First-principles data

Formula & Symmetry & System & Theory & Remark & Result \\
\hline
gas-phase DEA channel TaF2(NH2) + e⁻ → TaF2 + NH2⁻ & - & - & ωB97M-V//ωB97X-D3(BJ) & not checked against measurements; a ground state's spin is unsure & thermodynamic energy threshold E_thr at 0 K 3.97 eV \\
one nickel atom on free-standing monolayer 1H-MoTe2 with oxygen in place of one tellurium of the upper face & - & adsorption from the upper side, relaxed & r²SCAN+rVV10 & - & Bader partial charge of nickel -0.03 e; local magnetic moment on the Ni atom from Hirshfeld partitioning 0.00 Bohr magnetons; total magnetisation 0 Bohr magnetons; closest Ni–O distance 2.00 Å; closest Ni–Mo distance 2.31 Å; closest Ni–Te distance 2.45 Å \\
2H-moly disulfide & P6_3/mmc, #194 & Rh_Mo & r²SCAN+rVV10 with HSE06 band edges & less sure for a partly filled d or f shell; a charge may not be stable; a lower state may be missing & (-/2-) double acceptor level above the valence band 1.42 eV; (-/2-) double acceptor level below the conduction band 0.06 eV \\
Hf3Cu4Ge2 & P-62m & r2SCAN structure & PBEsol & - & average Fermi velocity 3.19 ×10⁵ m/s \\
Cu-doped Σ7 (321)[-111] symmetric tilt grain boundary in bcc Mo & - & solute on the Mo site 1.8 Å away from the interface plane, boundary area of 0.93 nm² per solute atom & r2SCAN & this method missed its lab check & E_seg vs. substitutional solute in bulk Mo (E_seg < 0: segregation favored) -0.85 eV \\
gas-phase ion-pair formation e⁻ + AlH(OMe) → AlH⁺ + OCH3⁻ + e⁻ & - & - & ωB97M-V//ωB97X-D3(BJ) & not checked against measurements & thermodynamic energy threshold E_thr at 0 K 9.97 eV \\
AbC AbC stacking configuration of the parallel PtSe2-on-ZrS2 bilayer & - & site letters run upward, cations lowercase and anions uppercase, layers constrained to equal in-plane lattice constants & rev-vdW-DF2 & not checked against measurements & ΔV (top vacuum − bottom vacuum) 28.2 mV; in-plane rigid-layer mode frequency 20.6 cm-1; rigid-layer breathing mode frequency 33.9 cm-1 \\
WOBr3 on W(110) & - & - & optB88-vdW//rev-vdW-DF2 & the same calculation in rev-vdW-DF2 missed its lab check; a bond is so stretched that an adsorbate may be little more than its pieces; some starts fell apart, so it may be short-lived & surface binding energy of the adsorbate, E_b (negative if bound) -5.20 eV; formation energy (reference phases: W(s), HBr(g), H2O(g), H2(g)) -5.99 eV \\
zinc blende GaN with Sc on 29.2% of the cation sites & - & stress-free, one quasi-random Ga34Sc14N48 cell & r2SCAN & not checked against measurements & energy above the wurtzite phase 56.1 meV per formula unit \\
sublimation 2 Sn(Me)3(OH)(s) → Sn2C6H20O2(g) & - & chain structure, space group P21, an ordered model of a disordered crystal & r²SCAN-D4//rev-vdW-DF2 & the same calculation in rev-vdW-DF2 missed its lab check on differences between like compounds & static-lattice sublimation energy 163.5 kJ mol⁻¹; enthalpy of sublimation at 298 K 155.5 kJ mol⁻¹ \\
gaseous BCl2(OH2) & - & name: aquadichloroboron & binary-encounter-Bethe (BEB) theory on Hartree-Fock orbitals with an ωB97M-V threshold & not checked against measurements & electron-impact total ionization cross section (TICS) at 8 eV 0.125 Å²; electron-impact total ionization cross section (TICS) at 10 eV 0.435 Å²; electron-impact total ionization cross section (TICS) at 12 eV 0.718 Å²; electron-impact total ionization cross section (TICS) at 15 eV 1.91 Å²; electron-impact total ionization cross section (TICS) at 20 eV 4.25 Å²; electron-impact total ionization cross section (TICS) at 30 eV 7.47 Å² \\
hydroxylated low-cristobalite SiO2(101) with 4.9 non-geminal silanols per nm² & - & etch step (*NH)3SiF + CH3F(g) → (*NH)2SiF2 + *NH(CH3) (CH3F breaking the Si-N back bond; NH in place of three of the site's O neighbours), 1.63 nm² surface cell & HSE06-D3(BJ)//r²SCAN+rVV10 & r2SCAN+rVV10 missed its lab check on barriers & activation energy from the adsorbed state 2.91 eV; transition-state energy relative to the separated reactants 2.56 eV; transition-state energy relative to the final state, E_TS − E_FS 3.02 eV \\
amorphous In-Ga-Zn oxide (In:Ga:Zn = 5:1:6) & - & In atom (neighbours O at 2.05, 2.13, 2.18, 2.20 and 2.27 Å; H at 2.09 Å; nearest metal Zn at 3.02 Å; 2.09 Å from the defect) at interstitial H (charge 0; as H on metal; nearest metals Zn at 1.8 Å, Zn at 1.9 Å, In at 2.1 Å, Zn at 2.1 Å and In at 3.2 Å) & r2SCAN & a learned potential made the glass; the structure isn't a minimum in HSE06; this method's Ga and In couplings were 30 to 70% too small in two measured radicals; the isotropic part lacks core polarization; this form is never the stable one in HSE06 & ¹¹⁵In Fermi contact hyperfine coupling -91.0 MHz; principal ¹¹⁵In hyperfine coupling constant of least magnitude -75.0 MHz; ¹¹⁵In hyperfine interaction along the principal axis of second-strongest coupling -97.0 MHz; principal value of A(¹¹⁵In) with the largest magnitude -102 MHz \\
amorphous In-Ga oxide (In:Ga = 2:1) & - & O atom (bonded to 1 In and 2 Ga; to 1 In and 3 Ga without the defect; 3.92 Å from the defect) at an O vacancy holding one H (charge -1; as H on metal; the missing O was bonded to 2 In and 1 Ga; nearest metals In at 1.4 Å, In at 1.9 Å, Ga at 2.2 Å, In at 3.4 Å and In at 3.4 Å) & r2SCAN & not checked against measurements; a learned potential made the glass; metals trap two of the electrons, and in HSE06 such forms are almost never as stable as charge +1; without the cell's charged background, about 0.2 eV higher per unit of positive charge; with the core hole its sign may differ & O 1s BE shift (initial state only) vs. mean O BE of the defect-free film 0.09 eV; defect-induced initial-state shift in the O 1s binding energy of the same atom 0.22 eV \\
Ga-Zn-O in the amorphous phase (Ga:Zn at. ratio 5:1) & - & 102 O atoms, pristine structure from quench run 1 & r2SCAN & not checked against measurements; a learned potential made the glass & average initial-state O 1s binding energy shift of the 22 atoms bonded to 2 Ga and 1 Zn, relative to the average over all O atoms -0.14 eV; average initial-state O 1s binding energy shift of the 5 atoms bonded to 2 Ga and 2 Zn, relative to the average over all O atoms 0.14 eV; mean O 1s core-level binding-energy shift in the initial-state approximation for the 55 sites bonded to 3 Ga, with respect to the mean of all O sites 0.04 eV; average initial-state O 1s binding energy shift of the 9 atoms bonded to 3 Ga and 1 Zn, relative to the average over all O atoms 0.41 eV; mean O 1s core-level binding-energy shift in the initial-state approximation for the 4 sites bonded to 4 Ga, with respect to the mean of all O sites 0.15 eV; average initial-state O 1s binding energy shift of the 3 atoms bonded to 1 Ga and 2 Zn, relative to the average over all O atoms -0.63 eV \\
Ru(CO)2 adsorbed on O-precovered Ru(0001) with 9.8 O atoms per nm² & - & surface cell area 1.02 nm² & rev-vdW-DF2 & - & net atoms-in-molecules (AIM) charge of the adsorbate 0.55 e; change in work function due to adsorption -0.42 eV; top harmonic vibrational frequency of the adsorbed species 2027 cm-1 \\
the reaction TaI5* → TaI4* + I* on Si-terminated TaSi2(10-12) & - & - & r²SCAN+rVV10//rev-vdW-DF2 & this method puts whole depositions too far uphill; the surface itself rearranges & surface reaction energy ΔE, each adsorbate in its own cell -1.45 eV \\
amorphous InGaZnO4 (cooled at 3 K/ps) & - & O atom (bonded to 2 In and 2 Zn; 3.24 Å from the defect) at interstitial H (charge +1; as a hydroxyl; nearest metals Zn at 2.3 Å, Ga at 2.4 Å, In at 2.5 Å, In at 2.8 Å and Zn at 3.0 Å) & HSE06 on r²SCAN geometries & such values missed their lab check; a learned potential made the glass; includes a lasting rearrangement of the glass; the sign means little, as η is near 1 & ¹⁷O quadrupole coupling constant (C_Q) -2.14 MHz \\
the gas-phase reaction SnH3(OiPr) → SnH2 + iPrOH & - & - & transition-state theory on r²SCAN-D4//PBE0-D3(BJ) & not checked against measurements & decadic logarithm of k∞ in s⁻¹ at a temperature of 200 °C -6.2; decadic logarithm of k∞ in s⁻¹ at a temperature of 300 °C -2.7; decadic logarithm of k∞ in s⁻¹ at a temperature of 400 °C -0.3 \\
HfF4(100) carrying one additional HfF4 formula unit & - & reaction Hf(acac)2* + 2 F* → HfF2(acac)2(g) at the added Hf atom (originally bonded to 6 F), 1.52 nm² surface cell & rev-vdW-DF2//r²SCAN+rVV10 & not checked against measurements & desorption energy of the volatile etch product 2.38 eV \\
Mo(CO)6 precursor or reactant on an unpassivated α-MoO3(010) surface & - & adsorbed without dissociation, 0.77/nm² & RPBE-D3//r²SCAN+rVV10 & not checked against measurements & adsorption energy, negative when adsorption is favourable -0.35 eV \\
beta-trisilicon tetranitride & - & V_Si, charge -1, spin 1/2, about C1 symmetry, nucleus: N with 1 N at 1.50 Å and 2 Si at 1.73 to 1.77 Å, part of the defect, 4.01 Å from the atom with the most spin & DD-PBE0 on HSE06 geometries & - & ¹⁴N Fermi contact hyperfine constant -0.18 MHz; dipolar hyperfine coupling T of ¹⁴N (A∥ = A_iso + 2T) 0.09 MHz; quadrupolar coupling constant C_Q for nitrogen-14 6.91 MHz; integrated spin magnetization in the atom's Voronoi volume 0.000 electrons \\
In-Ga-O in the amorphous phase (In:Ga at. ratio 1:5) & - & Ga atom (with a share of the trapped electrons; neighbours O at 1.81, 1.88 and 1.89 Å; nearest metal In at 2.58 Å; 2.74 Å from the defect) at interstitial H (charge -1; as a hydroxyl; nearest metals Ga at 2.6 Å, Ga at 2.6 Å, Ga at 2.7 Å, Ga at 2.8 Å and Ga at 2.8 Å) & HSE06 on r²SCAN geometries & such values missed their lab check; a learned potential made the glass; metals trap two of the electrons, and in HSE06 such forms are almost never as stable as charge +1; includes a lasting rearrangement of the glass & nuclear quadrupole coupling constant C_Q of ⁷¹Ga -23.4 MHz; EFG tensor asymmetry 0.59 \\
single Ni atom on freestanding monolayer 1H-WSe2 with one W and its six coordinating Se atoms removed & - & adsorption site, 74-atom periodic sheet & r²SCAN+rVV10 & - & HOMO energy referenced to vacuum at the atom-bearing face -5.31 eV; lowest unoccupied level relative to vacuum on the atom side -5.02 eV \\